Calculated properties

zinc-blende ZnSe (space group F-43m), +1.8% shear strain between [110] and [001]; PBEsol; E_strained − E_unstrained 0.898 meV per atom; shear stress component 0.713 GPa
rhombohedral Ge4C (space group R3m), +3% biaxial strain in the (0001) plane, other dimensions held; PET-OMat-S (machine-learned potential); E_strained − E_unstrained 16.65 meV per atom; average of the two in-plane principal stresses (tension taken as positive) 4.433 GPa
cubic LiScC (space group F-43m), +2% uniaxial strain along [111]; PBEsol; E_strained − E_unstrained 1.737 meV per atom; σ (uniaxial, tension positive) 2.413 GPa
trigonal selenium, +0.75% uniaxial strain along [1-100]; MACE-MPA-0+D3(BJ) (machine-learned potential); E_strained − E_unstrained 0.063 meV per atom; σ (uniaxial, tension positive) 0.095 GPa